DFT results

Task: estimate the r²SCAN result for RhNiZn₂ [P4/mmm].
Answer: in-plane ρλ product 12.46 10⁻¹⁶ Ω m² and ρλ along the c-axis 14.50 10⁻¹⁶ Ω m²